DFT results

| Compound | Symmetry | Case | Theory | Remark | Result |
|---|---|---|---|---|---|
| BaPd2As2 | P4/mmm | r2SCAN structure | LAK + Boltzmann transport with a constant mean free path | the same calculation in r2SCAN missed its lab check | Hall carrier concentration nH at 295 K (from the magnitude of the mean RH) 4.65 ×10²² cm⁻³; Hall mobility per nm of mean free path at 295 K 0.592 cm2/V·s |
| gaseous ClO2 | - | name: chlorine dioxide | ωB97M-V without VV10//ωB97X-D3(BJ) | not checked against measurements | static isotropic electronic polarizability α_iso 3.88 Å3 |
| bare Mo(110) | - | reaction Mo(CO)6 → Mo(CO)5* + CO* at a full inhibitor layer of hexafluoroacetylacetone (enol) (bound by Hhfac → C5HO2F6* + ½ H2; 2.6 per nm²), 1.54 nm² cell | rev-vdW-DF2//r²SCAN+rVV10 | not checked against measurements; the inhibitors move aside, over an unknown barrier | ΔEr for forming the adsorbed products from the non-interacting reactants 1.65 eV |
| free-standing pristine monolayer 1H-WS2 | - | in a periodic sheet of 81 atoms | r²SCAN+rVV10 | - | total spin moment Ms 0.00 μB; radius of the widest straight channel through the sheet (to the nuclei) 1.83 Å |